{"formula": "Y2Rh2Au", "sg": "P4/mbm", "case": "(1 0 0) surface, 10.7-Å-thick slab", "xc": "r²SCAN", "surface energy σ [J m-2]": 1.52}
{"formula": "Mg3HfAu4", "sg": "P4/mmm", "xc": "HSE", "theoretical band gap [eV]": 0.00}